How well do first-principles methods describe Hf2Co21B6 (Fm-3m)?

Lattice constant a. Calculations give 10.54 Å with DFT (PBE). In the lab it is 10.574 Å (Cr23C6 type (tau)).